compound  symmetry  system  method  remark  calculated band gap [eV]
Sn4S2TeSe  Pm  +2.4% biaxial strain in the (001) plane, other dimensions held  HSE06@PBE  doubtful: the step to a band edge, which was taken from another method's bands, may not hold here  1.23
Mn6RuPtN2  P4/mmm  -0.75% biaxial strain in the (001) plane  PBE  doubtful  0.00